r2SCAN meta-GGA gives B2 W0.5Mo0.5 (-4.5% uniaxial strain along [111]) a D(E) averaged from about 0.2 eV below to about 0.2 eV above EF of 0.469 states/eV per atom, an energy difference ΔE with respect to the unstrained lattice of 41.09 meV atom⁻¹ and an axial stress under uniaxial loading (tensile positive) of -19.31 GPa.
rev-vdW-DF2 gives Al4P3 (aluminum phosphide) [R-3m] (remark: doubtful) a D(E) averaged from about 0.2 eV below to about 0.2 eV above EF of 0.207 states/eV per atom.
optB88-vdW gives CuPd2AuSn2 [P-3m1] (at 7.5 GPa) a D(E) averaged from about 0.2 eV below to about 0.2 eV above EF of 0.246 states/eV per atom.
DFT (PBE) predicts that PtBi2 [P31m] has a D(E) averaged from about 0.2 eV below to about 0.2 eV above EF of 0.404 states/eV per atom.
revPBE predicts that NiCuAl2 intermetallic [P4/mmm] (+2% biaxial strain in the (001) plane, other dimensions held) has a D(E) averaged from about 0.2 eV below to about 0.2 eV above EF of 0.255 states/eV per atom.
DFT (PBEsol) predicts that BaTi3O6 (barium titanium oxide) [R32] has a D(E) averaged from about 0.2 eV below to about 0.2 eV above EF of 0.564 states/eV per atom, a spin polarisation in the vicinity of the Fermi level of 88.32 % and a largest local magnetic moment (spin contribution) of 0.679 μB.
DFT-LDA predicts that WAs2 (tungsten arsenide) [C2/m] has a D(E) averaged from about 0.2 eV below to about 0.2 eV above EF of 0.396 states/eV per atom.
AM05 gives Ti3InN4 (titanium indium nitride) [Pm-3m] a D(E) averaged from about 0.2 eV below to about 0.2 eV above EF of 0.442 states/eV per atom.
DFT (PBEsol) predicts that ZrS2 (zirconium sulfide) [Fm-3m] (remark: doubtful) has a D(E) averaged from about 0.2 eV below to about 0.2 eV above EF of 0.200 states/eV per atom.
PW91 gives CoAg3 intermetallic [Pmm2] (-1.5% uniaxial strain along [100]) a D(E) averaged from about 0.2 eV below to about 0.2 eV above EF of 0.928 states/eV per atom, a spin polarisation in the vicinity of the Fermi level of -70.62 % and a largest local magnetic moment (spin contribution) of 1.793 μB.
DFT (PBE) gives hcp Pd (+2% biaxial strain in the (10-10) plane) a D(E) averaged from about 0.2 eV below to about 0.2 eV above EF of 2.278 states/eV per atom, an average band velocity magnitude at EF of 2.521 10⁵ m/s, an energy difference ΔE with respect to the unstrained lattice of 5.811 meV atom⁻¹ and an avg. in-plane stress (+ = tension) of 3.628 GPa.
rev-vdW-DF2 gives SnSi4C3Ge2 [R3m] a D(E) averaged from about 0.2 eV below to about 0.2 eV above EF of 0.228 states/eV per atom.
r2SCAN meta-GGA gives AlB2-type VB2 [P6/mmm] a D(E) averaged from about 0.2 eV below to about 0.2 eV above EF of 0.382 states/eV per atom and an average band velocity magnitude at EF of 5.081 10⁵ m/s.
r2SCAN meta-GGA predicts that ordered Ta0.4Nb0.6C [C2/m] has a D(E) averaged from about 0.2 eV below to about 0.2 eV above EF of 0.312 states/eV per atom.
GFN1-xTB (tight binding) gives Si2CGe [P3m1] (-1.2% uniaxial strain along [0001]) a D(E) averaged from about 0.2 eV below to about 0.2 eV above EF of 0.056 states/eV per atom, an energy difference ΔE with respect to the unstrained lattice of 1.780 meV atom⁻¹ and an axial stress under uniaxial loading (tensile positive) of -2.891 GPa.
DFT (PBE) predicts that a sheet of WTiTe4 (tungsten titanium telluride) has a D(E) averaged from about 0.2 eV below to about 0.2 eV above EF of 0.668 states/eV per atom.
r2SCAN+rVV10 gives Li2PdAu [Fm-3m] a D(E) averaged from about 0.2 eV below to about 0.2 eV above EF of 0.213 states/eV per atom and an average band velocity magnitude at EF of 11.08 10⁵ m/s.
DFT-LDA gives NiCu5Al2 intermetallic [R-3m] a D(E) averaged from about 0.2 eV below to about 0.2 eV above EF of 0.315 states/eV per atom.
DFT (PBEsol) gives Nb6PtAu intermetallic [Pm-3] a D(E) averaged from about 0.2 eV below to about 0.2 eV above EF of 1.188 states/eV per atom.
DFT (PBEsol) gives TiTaW2Mo4 intermetallic [R-3m] (-1% biaxial strain in the (0001) plane) a D(E) averaged from about 0.2 eV below to about 0.2 eV above EF of 0.594 states/eV per atom, an energy difference ΔE with respect to the unstrained lattice of 3.658 meV atom⁻¹ and an avg. in-plane stress (+ = tension) of -3.632 GPa.
vdW-DF2 predicts that ordered InP0.25Sb0.75 [P3m1] (-1.6% biaxial strain in the (0001) plane) has a D(E) averaged from about 0.2 eV below to about 0.2 eV above EF of 0.089 states/eV per atom, an energy difference ΔE with respect to the unstrained lattice of 4.264 meV atom⁻¹ and an avg. in-plane stress (+ = tension) of -1.145 GPa.
DFT (PBE) gives BiIn3PAs3 [Amm2] (on the lattice of TlIn3PAs3) a D(E) averaged from about 0.2 eV below to about 0.2 eV above EF of 0.211 states/eV per atom.
SCAN predicts that RhAgCd2 intermetallic [Fm-3m] (on the lattice of AuAgCd2) has a D(E) averaged from about 0.2 eV below to about 0.2 eV above EF of 0.462 states/eV per atom and an average band velocity magnitude at EF of 7.261 10⁵ m/s.
rVV10 gives rock-salt NbN (at 8 GPa) a D(E) averaged from about 0.2 eV below to about 0.2 eV above EF of 0.464 states/eV per atom and an average band velocity magnitude at EF of 8.310 10⁵ m/s.
revTPSS gives WRu4Ir intermetallic [Amm2] (-2.4% uniaxial strain along [100]) a D(E) averaged from about 0.2 eV below to about 0.2 eV above EF of 0.801 states/eV per atom, an energy difference ΔE with respect to the unstrained lattice of 14.64 meV atom⁻¹ and an axial stress under uniaxial loading (tensile positive) of -14.26 GPa.
DFT (PBE) predicts that Ti3Co2Al2 intermetallic [C2/m] (+1.5% biaxial strain in the (001) plane, other dimensions held) has a D(E) averaged from about 0.2 eV below to about 0.2 eV above EF of 0.913 states/eV per atom.
DFT (PBE) gives NbWTe4 (niobium tungsten telluride) [P-6m2] (+1% uniaxial strain along [1-100]) a D(E) averaged from about 0.2 eV below to about 0.2 eV above EF of 0.561 states/eV per atom.
DFT (PBE) gives V4TaC5 (vanadium tantalum carbide) [I4/mmm] a D(E) averaged from about 0.2 eV below to about 0.2 eV above EF of 0.536 states/eV per atom.
RPBE predicts that A15 Nb3Al [Pm-3n] (-2% biaxial strain in the (001) plane) has a D(E) averaged from about 0.2 eV below to about 0.2 eV above EF of 1.251 states/eV per atom.
DFT (PBEsol) predicts that GeSiC [Imm2] (+2% biaxial strain in the (001) plane, other dimensions held) has a D(E) averaged from about 0.2 eV below to about 0.2 eV above EF of 0.065 states/eV per atom and an avg. in-plane stress (+ = tension) of 5.563 GPa.
r2SCAN+rVV10 predicts that Ru [Im-3m] has a D(E) averaged from about 0.2 eV below to about 0.2 eV above EF of 1.776 states/eV per atom and an energy with respect to the hexagonal close-packed structure of 659.2 meV atom⁻¹.
SCAN predicts that Cu2MgSnS4 (copper magnesium tin sulfide) [P-3m1] (at 4 GPa) has a D(E) averaged from about 0.2 eV below to about 0.2 eV above EF of 0.484 states/eV per atom.